We ran r2SCAN+rVV10 on a (001)-oriented surface of monoclinic ordered K1.5Na0.5Mg3SnO6 (space group C2/m) (remark: about 3.7 eV more on a face of like energy) and found that its semilocal ionisation energy is 1.30 eV and its semilocal electron affinity is -2.83 eV. We ran r2SCAN on the v_Ni^× defect in orthorhombic NiPd2Si3 (space group Pnma) and found that its change of the net moment by a vacancy is 0.00 μB. We ran r2SCAN on triclinic GdGe39SbSe31Te8 (space group P1) and found that its bulk modulus is 15 GPa. When tetragonal BiTi2 (space group I41/acd) is calculated with r2SCAN, the bulk modulus is 66 GPa.